crystal	symmetry	case	theory	remark	result
monoclinic HfO2	P21/c	F on O's site next to Lu on Hf's site, on the O site with 3 Hf neighbours at a mean 2.08 Å, net spin 1 μB at charge +1 and 0 μB at charge 0	HSE06 + one-dimensional multiphonon theory	the host also self-traps holes; from an extrapolated curve; such values missed their lab check badly, and real capture can be far faster	direct multiphonon hole capture cross-section at 300 K, charge state 0 3.1e-16 cm²; direct multiphonon hole capture cross-section at 150 K, charge state 0 2.1e-17 cm²; direct multiphonon hole capture cross-section at 450 K, charge state 0 1.1e-15 cm²; direct multiphonon hole capture coefficient at 300 K for the defect in charge state 0 2.1e-09 cm³/s; local Arrhenius activation energy of the cross-section for capturing a hole at charge 0, near 300 K 0.09 eV
rhombohedral LaAlO3	R-3c	Ca on La's site, charge -1, atom: O with 2 Al at 1.89 Å, 1 Ca at 2.50 Å and 3 La at 2.65 to 2.86 Å, 2.5 Å from the defect	PBEsol ΔSCF on r2SCAN geometries	such values missed their lab check	O 1s XPS chemical shift relative to the defect-free host -0.21 eV
CF4 adsorbed on bare InP(110)	-	coverage 0.68 per nm², intact	r2SCAN+rVV10	-	substrate deformation energy E$_{def}$,sub 0.00 eV; deformation energy of the adsorbate 0.01 eV; adsorbate-slab interaction energy, excluding deformation energies -0.26 eV; adsorption energy contribution from nonlocal vdW correlation -0.16 eV; zero-point vibrational energy difference upon adsorption 0.01 eV; highest harmonic vibrational frequency of the adsorbate 1258 1/cm
single Co adatom on Ru(0001) with 0.25 ML Mo substituted into the top layer	-	-	PBEsol	the same calculation in r2SCAN+rVV10 missed its lab check on metal adatoms; the added element's arrangement is assumed	adsorption energy referenced to the isolated gas-phase atom (negative if bound) -4.891 eV